First-principles data

compound; symmetry; system; method; remark; result
CrPd14Te; P4/mmm; -; PBEsol+DMFT; -; "maximum PM-phase persistent d-shell moment 4.331 μ_B; max. d-shell μ_inst 4.416 μ_B"
Ca3IrSn3(001) slab; C2/m; 14.3 Å slab; r²SCAN; -; "mean nearest-neighbour distance 2.936 Å; height difference between the highest and lowest nuclei in the film 12.38 Å; shortest nearest-neighbor distance 2.637 Å"
ZrNiCuAl; P-6m2; -; MACE-MPA-0 (machine-learned potential); without LO-TO splitting; highest optical phonon frequency at Γ 312 cm⁻¹
Ta6Al7; -; (10-11) thin film, approx. thickness 13 Å, Ge instead of the outermost Al; HSE06; -; density of electronic states g(E) within roughly 0.2 eV on either side of the Fermi level 0.458 states/eV per atom